Simulation summary

According to HSE06, a complex of tantalum incorporated on the hafnium sublattice and lanthanum incorporated on the hafnium sublattice in hafnia (HfO2) [Pca21] (energetically preferred configuration in each charge state) (remark: the supercell may bias an open shell's anisotropy; not checked against measurements) has a ∂E^f/∂ε_biax, (001) plane, tensile ε > 0, q = -1, E_F = VBM of -240 meV/% and a rate of change of formation energy with axial tensile strain, stress applied along [100] only, charge -1, electron chemical potential at the valence band maximum of -57 meV/%.